When polar orthorhombic (Pca21) ZrO2 with Y on 3.12% of the cation sites, Gd on 3.12% of the cation sites and compensating vacancies on 1.56% of the O sites (stress-free, one quasi-random Zr30YGdO63 cell) is calculated with r2SCAN+rVV10 (remark: not checked against measurements), the lattice constant a is 5.284 Å, the lattice constant b is 5.077 Å and the lattice constant c is 5.112 Å.
We ran r²SCAN on halite-type ZnO with manganese replacing 16.7% of the host cations (cell and ions relaxed to zero stress, single Zn40Mn8O48 SQS cell) (remark: not checked against measurements) and found that its lattice constant a is 4.296 Å.
When wurtzite AlN alloyed with Be and Ti at 4.17% and 4.17% of the cation sites, respectively (cell and ions relaxed to zero stress, single Al44Be2Ti2N48 SQS cell) is calculated with HSE (remark: not checked against measurements), the lattice constant a is 3.105 Å and the lattice constant c is 4.950 Å.
When h-BN-like GaN with 33.3% Lu substitution on the cation sublattice, layers constrained to be planar (pinned to the wurtzite polymorph's (0001) surface mesh, biaxial in-plane strain of 0%, cation disorder from a single Ga32Lu16N48 SQS) is calculated with r2SCAN+rVV10 (remark: not checked against measurements), the lattice constant a is 3.358 Å and the lattice constant c is 5.013 Å.
We ran DFT-LDA on V-substituted TiO2 (rutile phase, 4 V replacing Ti, 1 Ti vacancy, 12 f.u. cell) (stress-free P1 cell, most stable atomic arrangement found, axes from the ideal rutile unit cell (a ≤ b)) (remark: not checked against measurements) and found that its lattice constant a is 4.541 Å, its lattice constant b is 4.544 Å, its lattice constant c is 2.889 Å, its volume per formula unit is 29.81 Å³ and its largest deviation of a cell angle from 90° is 0.2 degrees.
We ran r2SCAN+rVV10 on wurtzite ZnO with yttrium substituted on 4.17% of cation sites and a compensating cation-vacancy concentration of 2.08% of cation sites (cell and ions relaxed to zero stress, single Zn45Y2O48 SQS cell) (remark: not checked against measurements) and found that its lattice constant a is 3.242 Å and its lattice constant c is 5.183 Å.
We ran GGA-PBEsol on a periodic (001) heterostructure of alternating SrTiO3 and SrZrO3 perovskite layers (2/2 superlattice, fully relaxed, space group Pmc2₁, pseudocubic axes with a ≤ b) (remark: not checked against measurements) and found that its lattice constant a is 4.016 Å, its lattice constant b is 4.016 Å, its lattice constant c is 3.974 Å, its volume per formula unit is 64.09 Å³, its mean bond angle at the anions that join octahedra is 160.2 degrees and its largest deviation of a cell angle from 90° is 0.3 degrees.
We ran DFT-LDA on perovskite BaZrO3:Mg (1 Mg_Ba per 8 f.u.) (stress-free, space group Amm2, pseudocubic axes a ≤ b ≤ c) (remark: not checked against measurements) and found that its lattice constant a is 4.106 Å, its lattice constant b is 4.146 Å, its lattice constant c is 4.146 Å, its volume per formula unit is 70.57 Å³, its mean bond angle at the anions that join octahedra is 165.6 degrees and its largest deviation of a cell angle from 90° is 0.8 degrees.
When h-BN-like ZnO with 25% Cd substitution on the cation sublattice, layers constrained to be planar (pinned to the wurtzite polymorph's (0001) surface mesh, biaxial in-plane strain of +3%, cation disorder from a single Zn36Cd12O48 SQS) is calculated with DFT-LDA (remark: not checked against measurements), the lattice constant a is 3.376 Å and the lattice constant c is 4.690 Å.
When layered hexagonal AlN alloyed with Ga and Lu (16.7% and 16.7% of the cation sublattice, respectively), flat layers imposed (cell and ions relaxed to zero stress, single Al32Ga8Lu8N48 SQS cell) is calculated with GGA-PBEsol (remark: not checked against measurements), the lattice constant a is 3.402 Å and the lattice constant c is 4.361 Å.
When layered hexagonal GaN alloyed with Ca and Sn (25% and 25% of the cation sublattice, respectively), flat layers imposed (cell and ions relaxed to zero stress, single Ga24Ca12Sn12N48 SQS cell) is calculated with DFT-LDA (remark: not checked against measurements), the lattice constant a is 3.562 Å and the lattice constant c is 4.650 Å.